First-principles data

## a-SiO2 with OH coverage of 4.1 nm⁻², surface O atom (bonded to Si, and to Si of the adsorbate; 0.4 Å below the adsorbate-free surface's top heavy atom) beside the adsorbed product of the step O-H* + Si(OEt)4 → O-Si(OEt)3* + EtOH, at a coverage of 0.69/nm²
HSE06 ΔSCF on r²SCAN+rVV10 geometries results
remark: its lab check passed, but had no case like this; one small patch, and a learned potential made the glass; the surface is metastable, as it has a lower form; the product may have lower forms
O 1s core-electron binding energy (CEBE) from the adsorbate-free substrate's vacuum level on a scale anchored to one measured line: 537.91 eV
XPS chemical shift of O 1s from the substrate component: -0.26 eV

## hydroxylated α-Al2O3(0001) (15.3 bridging OH/nm²), O atom (bonded to H and C) of intact adsorbed CF3COOH, at a coverage of 0.73/nm²
HSE06 ΔSCF on r²SCAN+rVV10 geometries results
remark: its lab check passed, but had no case like this; partly dissociated, with a bond stretched by over 18%
O 1s core-electron binding energy (CEBE) from the adsorbate-free substrate's vacuum level on a scale anchored to one measured line: 537.10 eV
XPS chemical shift of O 1s from the substrate component: 2.94 eV